DFT results

c-In2O3, Br_O, charge +2, spin 1/2, about C1 symmetry, nucleus: Br with 1 O at 2.36 Å and 4 In at 2.48 to 2.97 Å, part of the defect, 2.36 Å from the atom with the most spin by PBEsol on HSE06 geometries -> quadrupole coupling constant C_Q of ⁷⁹Br 191 MHz, net spin within the atom's Voronoi cell 0.226 electrons